We ran r2SCAN on Ca3Y5Se8 (R-3m) and found that its luminous transmittance T_lum for a 10 nm thin film is 87 %, its spectral width of the hyperbolic regime is 0.00 eV and its mean interband ε″ (800–2500 nm) is 8.1.
When Ba2O2H2BrCl (#156) is calculated with HSE06, the calculated Eg is 5.88 eV.
We ran r2SCAN+U on Pd2Co2O7 (#227) and found that its Fermi-level DOS projected onto Co 3d orbitals (per eV per Co atom) is 0.21, its Fermi-level DOS projected onto Pd 4d orbitals (per eV per Pd atom) is 0.14 and its Fermi-level DOS projected onto O 2p orbitals (per eV per O atom) is 0.40.
When C40H24N2Ni2O10 (#2) is calculated with r2SCAN+rVV10, the magnetic moment is 0.00 μB/atom.